CoHf₂N₂(0 0 1) surface (I4/mmm), film 5.8 angstroms in thickness; HSE06 (remark: doubtful); spin polarisation of the electronic states near the Fermi level: 85.66 %
Al₂CuCr (P4/mmm); HSE06; density of states N(E) averaged over approximately E_F ± 0.4 eV: 0.301 states/eV per atom; spin polarisation of the electronic states near the Fermi level: 9.91 %; largest atomic spin magnetic moment: 3.347 Bohr magnetons